Computed values

According to LAK on r2SCAN geometries, an In atom (neighbours O at 2.10, 2.12, 2.13, 2.15, 2.33 and 2.51 Å; nearest metal Ga at 3.09 Å; 3.2 Å from the defect) at interstitial H (charge +1; as a hydroxyl; nearest metals Ga at 2.4 Å, In at 2.6 Å, In at 2.6 Å, In at 2.9 Å and Ga at 3.2 Å) in amorphous In-Ga-Zn-O (In:Ga:Zn = 4:1:1) (remark: such values missed their lab check, which had only other elements; a learned potential made the glass) has a quadrupole coupling C_Q of ¹¹⁵In of -140 MHz and a field-gradient asymmetry η of 0.89.
According to transition-state theory on RPBE//r2SCAN+rVV10, the reaction AsH* → As* + H* (decomposition of an adsorbed fragment; the group's H moves to a surface Si atom that is two bonds from its site) bridging the two atoms of one dimer (Si and Si) on clean Si(001)-(2×1) apart from the reaction site (2.36 nm² simulation cell) (remark: r2SCAN+rVV10 missed its lab check on barriers; a spin crossing wasn't calculated; the path was followed in a higher electronic state) has a log10 of the rate constant of crossing the barrier in s⁻¹ (400 °C) of 7.6, a log10 of the rate constant of crossing the barrier in s⁻¹ (600 °C) of 8.8, a log10 of the rate constant of crossing the barrier in s⁻¹ (800 °C) of 9.6 and a log10 of the rate constant of crossing the barrier in s⁻¹ (1000 °C) of 10.1.
At the PBEsol on rescaled r2SCAN geometries level, a free-standing [100] nanowire (d = 0.47 nm) of gold [Fm-3m] (periodic cell containing 4 atoms) (remark: not checked against measurements) shows an excess energy over the bulk crystal (0 K) of 1.443 eV/atom and an excess energy per nominal surface area (0 K) of 1.56 J/m².
According to r²SCAN, antipolar orthorhombic Pbca ZrO2 with a strontium cation fraction of 3.12% and a compensating oxygen-vacancy concentration of 1.56% of O sites (epitaxial constraint: polar phase (111), biaxial strain -1%, orientation of lowest energy for this phase, 1 SQS, Zr31SrO63) (remark: not checked against measurements) has a shortest edge of the pseudocubic cell of 5.044 Å, a middle edge of the pseudocubic cell of 5.109 Å and a longest edge of the pseudocubic cell of 5.267 Å.
At the r2SCAN+rVV10 level, the reaction O-H* + HfCl4 → O-HfCl3* + HCl at a full inhibitor layer of (dimethylamino)trimethylsilane (bound by SiMe3(NMe2) + H* → SiC3H9* + C2H7N; 2.8 per nm²) on a-SiO2 slab with 4.1 surface OH per nm² (1.45 nm² periodic slab model) (remark: one patch of a glass that a learned potential made; the slab has a lower form) shows a reacting H-Cl distance at the transition state of 1.36 Å, a reacting Hf-O distance at the transition state of 2.05 Å, a reacting O-H distance at the transition state of 1.55 Å and a reacting Hf-Cl distance at the transition state of 2.87 Å.
According to PBEsol + Landauer transport, Ag at the Σ3 (112)[1-10] symmetric tilt grain boundary (coherent twin) in bcc Mo (substituting for Mo, 1.37 solute atoms per nm²) (remark: the same calculation in r2SCAN missed its lab check on pure metals' clean boundaries; may not be converged) has a specific resistance added to the clean boundary's of 0.065 fΩ m², a specific resistance of 0.713 fΩ m², a mean electron reflection probability of 47.0 % and a Landauer conductance per area of 0.6581 ×10¹⁵ S/m².
At the LAK on r2SCAN geometries level, an O atom (bonded to 3 In; 2.86 Å from the defect) at an O vacancy holding one H (charge +1; as H on metal; the missing O was bonded to 3 In; nearest metals In at 2.1 Å, In at 2.2 Å, In at 2.3 Å, In at 3.5 Å and In at 3.8 Å) in amorphous In-Ga-Zn-O (In:Ga:Zn = 10:1:1) (remark: such values missed their lab check; a learned potential made the glass) shows a quadrupole coupling C_Q of ¹⁷O of 5.43 MHz.
According to r2SCAN with a full core hole, an O atom (neighbours Ga at 1.87 Å (which has 4 O), Ga at 2.04 Å (5 O), Zn at 2.24 Å (5 O), In at 2.25 Å (6 O), Zn at 2.48 Å (3 O); 3.72 Å from the defect) at an O vacancy (charge 0; the missing O was bonded to 1 In and 2 Zn; nearest metals Zn at 1.4 Å, In at 1.7 Å, Zn at 1.8 Å, In at 3.2 Å and Zn at 3.5 Å) in amorphous InGaZnO4 (cooled at 270 K/ps) (remark: such values missed their lab check; a learned potential made the glass; the structure isn't a minimum in HSE06) has a shift of the onset of the O K-edge absorption (relative to the same atom without the defect) of -0.20 eV and a shift of the centroid of the O K-edge absorption (relative to the same atom without the defect) of -0.01 eV.
According to optB88-vdW//rev-vdW-DF2, cyclo[CH(O)CHCHCHCHCH](ads) + O(ads) → cyclo[CCH(O)CHCHCHCH](ads) + OH(ads) on Ru(10-11) (remark: not checked against measurements) has a reaction energy (each species adsorbed separately) of 0.68 eV.
According to CCSD(T)//ωB97X-D3(BJ), the gas-phase dissociation AlMe(NH3) → AlMe + NH3 (remark: not checked against measurements) has a bond dissociation energy at 0 K of 0.41 eV.
According to r2SCAN on r2SCAN+rVV10 geometries, the reaction B-C + HF → B-F + H-C of one molecule with one B-C bond in H-containing amorphous SiBCN (8 at.% H, simulated as Si28B24N54C8H10) (for a single 1.59 Å bond selected for its low transition-state energy, attacked B coordinated by 2 N and 1 C, leaving C by 3 B and 1 Si at 99°, 116° and 126° to that bond) (remark: not checked against measurements; the glass is a bond-switching model; this glass's gap and easiest reactions may be those of defects) has an energy of the molecule beside the bond before it reacts (relative to the free gas and the empty glass) of -0.66 eV.
At the LDA level, a parallel MoS2 bilayer whose stacking order changes from AbA BcB to AbA CaC as one layer slides over the other (under 0.5 GPa of vertical compressive stress, atomic planes lettered upward, capitals mark anions) (remark: the same calculation in r2SCAN+rVV10 missed its lab check) shows a width of a shear domain wall (Frenkel-Kontorova model) of 3.22 nm.
According to r2SCAN+rVV10 on rescaled r2SCAN geometries, the point defect H(i) in titanium diboride [P6/mmm] (H2 partial pressure of 1 bar, provided no compound precipitates) (remark: not checked against measurements) has a log10 of the solubility in H atoms per host atom (100 °C) of -24.5, a log10 of the solubility in H atoms per host atom (400 °C) of -15.1 and a log10 of the solubility in H atoms per host atom (800 °C) of -10.8.
At the r2SCAN + defect scattering theory level, the point defect Ni(Al) in rhodium aluminide [Pm-3m] (remark: not checked against measurements; may not be converged with the cell's size; it's magnetic in only some functionals) shows a residual resistivity in the dilute limit of 13.6 μΩ cm per at.%.
At the r2SCAN with HSE06 band edges + a polaron self-interaction correction level, the point defect Cl(O) in ferroelectric lithium tantalate (remark: this method missed its lab check on levels) shows a zero phonon line (hole capture at charge 0) of 4.89 eV, a relaxation energy (hole capture at charge 0) of 0.84 eV, a mean phonon energy (hole capture at charge 0) of 86 meV, a lower bound on the Huang Rhys factor (hole capture at charge 0) of 9.8, a classical barrier to nonradiative capture (hole capture at charge 0) of 4.89 eV and an emission width at 300 K (hole capture at charge 0) of 0.66 eV.
At the r2SCAN with HSE06 band edges level, the point defect F(i) in zirconia [P42/nmc] (growth conditions chosen to minimise the dopant's formation energy, F chemical potential -2.83 eV referenced to the element) (remark: a lower state may be missing; not checked against measurements) shows a formation energy with Fermi level at valence band top (charge +3) of -2.62 eV, a formation energy with Fermi level at valence band top (charge +1) of 0.28 eV, a formation energy with Fermi level at valence band top (charge 0) of 3.22 eV, a formation energy with Fermi level at valence band top (charge -1) of 4.20 eV and a formation energy with Fermi level in mid gap of 1.34 eV.
According to ωB97X-D3(BJ), the ZrF4 + H → ZrF3 + HF abstraction transition state in the gas phase (along the doublet reaction coordinate) has a Zr-F distance (breaking bond) of 2.20 Å, a Zr-F Mayer bond order (breaking bond) of 0.38, a H-F distance (forming bond) of 1.14 Å and a H-F Mayer bond order (forming bond) of 0.47.
According to CCSD(T)//ωB97X-D3(BJ), the gas-phase dissociative electron attachment e⁻ + GaH2(NMe2) → GaH2 + NMe2⁻ (remark: not checked against measurements) has a thermochemical threshold energy at 0 K of 3.06 eV.
According to PBE0-D3(BJ)//ωB97X-D3(BJ), the gas-phase dissociation AlCl3(PMe3) → AlCl3 + PMe3 (remark: not checked against measurements) has a bond dissociation energy at 0 K of 1.71 eV.
At the r2SCAN+rVV10 level, the reaction Zn* + GaCl3(g) → [1 Ga in Zn's place, with 1 Cl adsorbed]* + ZnCl2(g) at a top Zn atom (originally bonded to 3 O) on bare (10-10) face of hexagonal wurtzite ZnO (in-plane supercell area: 1.34 nm2) (remark: not checked against measurements) shows a reaction energy of the conversion of -1.34 eV.
At the harmonic transition-state theory on r2SCAN+rVV10//rev-vdW-DF2 level, the reaction MoCl* → Mo* + Cl* on Mo/Si-terminated tetragonal MoSi2(110) (remark: the same calculation in rev-vdW-DF2 missed its lab check on barriers) shows a log10 of the forward rate constant in s⁻¹ (200 °C) of 2.2, a log10 of the forward rate constant in s⁻¹ (300 °C) of 4.0, a log10 of the forward rate constant in s⁻¹ (400 °C) of 5.2 and a log10 of the backward rate constant in s⁻¹ (300 °C, per site at unit coverages) of 11.2.
At the rev-vdW-DF2 level, the reaction CH3CH2CH2CH2* → CH3CH2CH2CH* + H* on Al-terminated γ-TiAl(110) shows a C-H distance in the transition state (breaking bond) of 1.51 Å, a magnitude of the transition state's imaginary frequency (rigid slab) of 1011 cm-1, a net Bader charge on the adsorbate in the transition state of -1.52 e and a zero-point correction to the forward barrier of -0.19 eV.
According to HSE06 + Boltzmann transport with a constant mean free path, CSTi2 [P63/mmc] (crystal structure from r2SCAN) (remark: the same calculation in r2SCAN missed its lab check) has an apparent carrier density from the size of the mean Hall coefficient at 295 K of 0.351 ×10²² cm⁻³ and a Hall mobility at 295 K per nm of mean free path of 5.95 cm²/(V s).
According to LAK on r2SCAN geometries, an H on metal at an O vacancy holding one H (charge +1) in amorphous In-Ga-Zn-O (In:Ga:Zn = 1:2:1) (remark: such values missed their lab check, which had only other elements; a learned potential made the glass; some sites include a lasting rearrangement of the glass) has a size of the quadrupole coupling C_Q of ²H (mean over 12 sites) of 0.070 MHz, a size of the quadrupole coupling C_Q of ²H (lowest of 12 sites) of 0.045 MHz, a size of the quadrupole coupling C_Q of ²H (highest of 12 sites) of 0.092 MHz and a scatter (1σ) of the size of the quadrupole coupling C_Q of ²H (over 12 sites) of 0.015 MHz.
At the transition-state theory on ωB97M-V//r2SCAN+rVV10 level, the reaction O-H* + Mo(NtBu)2(NMe2)2 → O-Mo(NtBu)2(NMe2)* + HNMe2 (Mo(NtBu)2(NMe2)2 = bis(tert-butylimido)bis(dimethylamido)molybdenum) at a full inhibitor layer of (dimethylamino)trimethylsilane (bound by SiMe3(NMe2) + H* → SiC3H9* + C2H7N; 2.7 per nm²), less one molecule per cell, on a-Al2O3 slab with 7.2 surface OH per nm² (lateral cell area 1.11 nm², under 10 Pa of gas) (remark: not checked against measurements; a surface atom is drawn up, over an unknown barrier; from a constrained structure, not a true saddle; one patch of a glass that a learned potential made; the slab has a lower form; the true top may be higher; with estimated vibrations) shows a log10 of the reverse rate constant in s⁻¹ (250 °C) of 7.3.
At the ωB97X-D3(BJ) level, the pre-reaction adduct for gas-phase formation of Hf(NH2)I3 and SiI(NH2)3 from HfI4 and Si(NH2)4 (singlet; second reactant: a molecular model of an amino group; surface modeled: silicon nitride) shows an entropy at 298 K and 1 bar relative to the separated reactants of -179.4 J/(mol K), a Hf-N distance (additional bond between the two reactants) of 2.36 Å, a Hf-N Mayer bond order (additional bond between the two reactants) of 0.46 and a total Hirshfeld charge on the first reactant's atoms of -0.38 e.
According to HSE06 on r2SCAN+rVV10 geometries, Nb-doped 2H-MoSe2 (P63/mmc, 12.5% of Mo sites substituted, 2.0×10²¹ cm⁻³) (layered crystal in bulk form, neutral dopant superlattice, r2SCAN+rVV10 cell parameters of the undoped host, SOC excluded) (remark: not checked against measurements; the sampled k-points may miss some valleys) has a Fermi level below the valence band edge (undoped host with as many holes in jellium) of 0.482 eV.
According to optB86b-vdW, an antiparallel bilayer of SnS2 on GaSe midway between AbbA BaC and AbbA CbA stacking (bottom-up stacking notation, uppercase anions, strained into a commensurate 1×1 cell) (remark: not checked against measurements) has an electrostatic potential step (vacuum above minus below) of -112.4 mV.
At the rev-vdW-DF2 + harmonic transition-state theory level, inward diffusion of O at the Cu(110) surface (1.8 O atoms/nm², from its most stable site on the surface to that up to 2.15 Å deep) shows a log10 of the rate constant in s⁻¹ (200 °C) of -6.9, a log10 of the rate constant in s⁻¹ (300 °C) of -3.5 and a log10 of the rate constant in s⁻¹ (400 °C) of -1.0.
According to r2SCAN with HSE06 band edges, C-site Mn in zinc-blende carborundum (Δμi = 0 for all elements, relative to the elemental phases) (remark: not checked against measurements) has a formation energy with Fermi level in mid gap of 4.71 eV and a most stable charge with Fermi level in mid gap of 2 e.
According to B2GP-PLYP-D3(BJ)//ωB97X-D3(BJ), PtI4 → PtI3 + I (gas phase) (remark: not checked against measurements) has a bond dissociation energy at 0 K of 1.29 eV.
At the ωB97M-V//ωB97X-D3(BJ) level, gaseous GeMe3Et (name: ethyltrimethylgermane) shows a change in the cation's energy on relaxing from the neutral's geometry of -1.05 eV.